| Crystal | System | Method | Remark | Ground-state Si partial charge from intrinsic atomic orbitals [e] |
|---|---|---|---|---|
| SiO2 on Si(001) (model 4) | Si atom (bonded to 4 O at 1.59 to 1.75 Å; 0.0 Å from the defect's centre; 3.4 Å into the amorphous SiO2 from the interface) at a Si dangling bond (backed by three O) (charge +1; 3.4 Å into the amorphous SiO2 from the interface) in a stack | HSE06 | one small model of the interface | 1.85 |